- Si at the coincidence interface of Mo(110) with two sheets of graphene, most stable site, one solute atom per 1.12 nm², matched at 16:22 surface cells, rotated by 6.2°, graphene strained by -0.1% and -2.6%: r2SCAN+rVV10 (remark: an idealized interface, with no sites tried inside the graphene) nearest Mo neighbor distance of the Si solute 2.59 Å, nearest C neighbor distance of the Si solute 3.31 Å, Bader charge on the Si solute atom -0.51 e, Hirshfeld-partitioned magnetic moment of solute Si 0.00 μB, Si solute Voronoi volume 16.7 Å3